Simulation summary

compound  system  functional  remark  N 1s BE (vs. E_vac of the adsorbate-free surface, one-point calibration to experiment) [eV]  XPS chemical shift of N 1s from the substrate component [eV]  N 1s CLS in the initial-state approximation, relative to the substrate peak [eV]  N 1s final-state shift vs. the substrate line [eV]
clean β-Si3N4(0001) slab  surface N atom (bonded to 2 Si, and to C of the adsorbate; 0.4 Å below the adsorbate-free surface's top heavy atom) beside intact adsorbed RuCp2, adsorbed at a surface density of 0.67 × 10¹⁴ per cm²  r²SCAN ΔSCF on r²SCAN+rVV10 geometries  its lab check passed, but had no case like this; the surface is metastable, as it has a lower form; partly dissociated, with a bond stretched by over 18%  403.10  0.46  0.35  0.11